1. InAu₂Sb (R-3m): PET-OMat-S (machine-learned potential) (remark: doubtful: it relaxed to a cell whose proportions differ from the given one's by over 8%; without LO-TO splitting) highest-frequency Γ mode without LO–TO splitting 100 1/cm